{"formula": "free-standing (011) slab of polar orthorhombic (Pca21) ZrO₂ with 8 cation layers", "case": "polarization along c, fluorine substituted for oxygen 2:1 on both surfaces, 2 O replaced per surface per 38 Å² cell", "xc": "one-shot HSE06 on r²SCAN+rVV10 orbitals and geometries", "remark": "not checked against measurements", "bulk energy of the parent phase with respect to monoclinic P21/c bulk [meV per cation]": 62.4}
{"formula": "a free-standing (001) film of 2 cation layers cut from polar orthorhombic (Pca21) Hf0.5Zr0.5O2", "case": "polar axis c, Hf and Zr in alternate planes, bare, faces named by its polarization as cut", "xc": "LDA on r²SCAN+rVV10 geometries", "remark": "not checked against measurements", "bulk energy of the parent phase with respect to monoclinic P21/c bulk [meV per cation]": 43.9}
{"formula": "isolated slab with 6 metal-atom layers built from bulk P42/nmc HfO₂ in the (001) orientation", "case": "HF adsorbed on both surfaces at 2 per 25 Å² each, indexed to lattice parameters 3.6, 3.6 and 5.2 Å", "xc": "LDA on r²SCAN+rVV10 geometries", "remark": "not checked against measurements", "bulk energy of the parent phase with respect to monoclinic P21/c bulk [meV per cation]": 114.6}